First-principles data

1. indium (In) (Pm-3m): DFT-LDA N(E) within ~0.2 eV of EF 0.513 states/eV per atom, average vF 14.02 10⁵ m/s
2. Pb3GeSn2 (P3m1): SCAN volume per atom 35.8 Å^3/atom
3. TaWS4 (P-6m2), biaxial ε∥ = +3%, (0001) plane: PBE+D3(BJ) volume per atom 19.1 Å^3/atom
4. VNbN2 (Pmm2): DFT (PBEsol) volume per atom 9.5 Å^3/atom